According to rev-vdW-DF2, C4H2S4 (#1) has a net magnetic moment of 0.00 μB/atom.
At the r2SCAN+rVV10 level, Zn2(OH)4·5H2O (P1) shows a computed band gap of 4.02 eV.
According to r2SCAN+rVV10, silver mercury bromide (Ag2HgBr4) (#227) has a bulk modulus of 42 GPa.
According to r2SCAN, the Hf-Mn-Fe compound Hf2Mn3Fe (#194) has a formation energy of -0.14 eV/atom.
According to r2SCAN+rVV10, BaSrNCl (R-3m) has a formation energy of -1.70 eV/atom.
At the rev-vdW-DF2 level, rubidium thallium bromide (RbTl4Br5) (#123) shows a density of 6.78 g/cm³ and an energy above competing phases of 4 meV/atom.
At the r2SCAN level, potassium copper fluoride (K7CuF9) (#123) shows a formation energy of -2.76 eV/atom.
According to r2SCAN, potassium strontium iron oxide (KSrFe2O6) (#225) has a volume of 11.0 Å³/atom.
According to HSE06, cesium rubidium nickel fluoride (CsRbNi2F6) (#225) has a computed least direct gap of 6.08 eV and a density of 5.22 g/cm³.
According to r2SCAN+rVV10, sodium indium bromide (NaIn4Br5) (#63) has a net magnetic moment of 0.00 μB/atom.
According to HSE06, Na2LaAcS4 (R-3m) has a computed band gap of 3.45 eV.
According to r2SCAN+rVV10, actinium gold uranium oxide (AcAuUO6) (#82) has a volume of 16.4 Å³/atom.